Simulation summary

transition-state theory on RPBE gives a single Re adatom on the Ni(100) surface (remark: the same calculation in r2SCAN+rVV10 missed its lab check on barriers; the adatom is metastable, as it's lower once it enters or rearranges the surface; the prefactor is assumed, and may be tenfold off) a rate per path of exchange with a surface atom (25 °C) of 1.6 s⁻¹, a rate per path of exchange with a surface atom (100 °C) of 490 s⁻¹, a rate per path of exchange with a surface atom (250 °C) of 340000 s⁻¹ and a rate per path of exchange with a surface atom (400 °C) of 1.3e+07 s⁻¹.
transition-state theory on RPBE gives a single W adatom on Cu(111) with 0.25 ML Ru substituted into the top layer (remark: not checked against measurements; the adatom is metastable, as it's lower once it enters or rearranges the surface; the slab's magnetism may be an artefact; the added element's arrangement is assumed; the prefactor is assumed, and may be tenfold off) a rate per path of exchange with a surface atom (25 °C) of 0.068 s⁻¹, a rate per path of exchange with a surface atom (100 °C) of 54 s⁻¹, a rate per path of exchange with a surface atom (250 °C) of 120000 s⁻¹ and a rate per path of exchange with a surface atom (400 °C) of 9.2e+06 s⁻¹.
transition-state theory on r²SCAN+rVV10 gives a single Mo adatom on Al(111) with 0.25 ML W substituted into the top layer (remark: not checked against measurements; a lower route may have been missed; the adatom is partly embedded, or the surface buckles under it; the added element's arrangement is assumed; the prefactor is assumed, and may be tenfold off) a rate per path of exchange with a surface atom (25 °C) of 0.026 s⁻¹, a rate per path of exchange with a surface atom (100 °C) of 22 s⁻¹, a rate per path of exchange with a surface atom (250 °C) of 49000 s⁻¹ and a rate per path of exchange with a surface atom (400 °C) of 3.5e+06 s⁻¹.
transition-state theory on RPBE with r²SCAN+rVV10's prefactor predicts that a single Mo adatom on Mo(110) with Ir in a quarter of its top layer (remark: not checked against measurements; the added element's arrangement is assumed; the prefactor is assumed, and may be tenfold off) has a rate per path of exchange with a surface atom (25 °C) of 6e-14 s⁻¹, a rate per path of exchange with a surface atom (100 °C) of 8.9e-09 s⁻¹, a rate per path of exchange with a surface atom (250 °C) of 0.0070 s⁻¹ and a rate per path of exchange with a surface atom (400 °C) of 13 s⁻¹.
transition-state theory on RPBE with PBEsol's prefactor gives a single Co adatom on Ru(0001) with 0.25 ML Pb substituted into the top layer (remark: not checked against measurements; the adatom is metastable, as it's lower once it enters or rearranges the surface; the added element's arrangement is assumed; the prefactor is assumed, and may be tenfold off) a rate per path of exchange with a surface atom (25 °C) of 0.00021 s⁻¹, a rate per path of exchange with a surface atom (100 °C) of 0.45 s⁻¹, a rate per path of exchange with a surface atom (250 °C) of 2800 s⁻¹ and a rate per path of exchange with a surface atom (400 °C) of 350000 s⁻¹.
transition-state theory on PBEsol with r²SCAN+rVV10's prefactor predicts that a single Pt adatom on the W(100) surface (remark: the same calculation in r2SCAN+rVV10 missed its lab check on barriers; the prefactor is assumed, and may be tenfold off) has a rate per path of exchange with a surface atom (25 °C) of 2.1e-09 s⁻¹, a rate per path of exchange with a surface atom (100 °C) of 3.3e-05 s⁻¹, a rate per path of exchange with a surface atom (250 °C) of 2.0 s⁻¹ and a rate per path of exchange with a surface atom (400 °C) of 880 s⁻¹.
transition-state theory on RPBE with PBEsol's prefactor gives a single Ru adatom on Ta(110) with Mn in a quarter of its top layer (remark: not checked against measurements; the clean slab's structure differs between functionals; the added element's arrangement is assumed; the prefactor is assumed, and may be tenfold off) a rate per path of exchange with a surface atom (25 °C) of 3400 s⁻¹, a rate per path of exchange with a surface atom (100 °C) of 210000 s⁻¹, a rate per path of exchange with a surface atom (250 °C) of 2.4e+07 s⁻¹ and a rate per path of exchange with a surface atom (400 °C) of 3.3e+08 s⁻¹.
transition-state theory on r²SCAN+rVV10 gives isolated W(ads) on biaxially strained Au(111) (ε = −3%, compressive) (remark: not checked against measurements; a lower site may have been missed; the adatom is metastable, as it's lower once it enters or rearranges the surface; the prefactor is assumed, and may be tenfold off) a rate per path of exchange with a surface atom (25 °C) of 4.8e+06 s⁻¹, a rate per path of exchange with a surface atom (100 °C) of 6.3e+07 s⁻¹, a rate per path of exchange with a surface atom (250 °C) of 1.2e+09 s⁻¹ and a rate per path of exchange with a surface atom (400 °C) of 6.1e+09 s⁻¹.
transition-state theory on RPBE with PBEsol's prefactor gives an isolated Mo adatom on a pseudomorphic Ru monolayer on Pt(111) (remark: not checked against measurements; the added element's arrangement is assumed; the prefactor is assumed, and may be tenfold off) a rate per path of exchange with a surface atom (25 °C) of 150 s⁻¹, a rate per path of exchange with a surface atom (100 °C) of 17000 s⁻¹, a rate per path of exchange with a surface atom (250 °C) of 3.8e+06 s⁻¹ and a rate per path of exchange with a surface atom (400 °C) of 7.5e+07 s⁻¹.
transition-state theory on r²SCAN+rVV10 predicts that a single Ni adatom on the Nb(100) surface (remark: this method missed its lab check on barriers; the prefactor is assumed, and may be tenfold off) has a rate per path of exchange with a surface atom (25 °C) of 2.3e-08 s⁻¹, a rate per path of exchange with a surface atom (100 °C) of 0.00024 s⁻¹, a rate per path of exchange with a surface atom (250 °C) of 9.1 s⁻¹ and a rate per path of exchange with a surface atom (400 °C) of 3200 s⁻¹.
transition-state theory on r²SCAN+rVV10 predicts that a single Au adatom on Ag(100) (remark: this method missed its lab check on barriers; the prefactor is assumed, and may be tenfold off) has a rate per path of exchange with a surface atom (25 °C) of 170 s⁻¹, a rate per path of exchange with a surface atom (100 °C) of 18000 s⁻¹, a rate per path of exchange with a surface atom (250 °C) of 3.7e+06 s⁻¹ and a rate per path of exchange with a surface atom (400 °C) of 7.1e+07 s⁻¹.
transition-state theory on RPBE with PBEsol's prefactor predicts that a single Ta adatom on Pd(100) (remark: the same calculation in r2SCAN+rVV10 missed its lab check on barriers; the adatom is metastable, as it's lower once it enters or rearranges the surface; the program warned about an electronic state; the slab's magnetism may be an artefact; the prefactor is assumed, and may be tenfold off) has a rate per path of exchange with a surface atom (25 °C) of 4.7e+10 s⁻¹ and a rate per path of exchange with a surface atom (100 °C) of 1.1e+11 s⁻¹.
transition-state theory on RPBE predicts that a single Pt adatom on the Mg(0001) surface (remark: the same calculation in r2SCAN+rVV10 missed its lab check on barriers; the adatom is metastable, as it's lower once it enters or rearranges the surface; the prefactor is assumed, and may be tenfold off) has a rate per path of exchange with a surface atom (25 °C) of 2.9e+08 s⁻¹, a rate per path of exchange with a surface atom (100 °C) of 2.7e+09 s⁻¹, a rate per path of exchange with a surface atom (250 °C) of 3.7e+10 s⁻¹ and a rate per path of exchange with a surface atom (400 °C) of 1.7e+11 s⁻¹.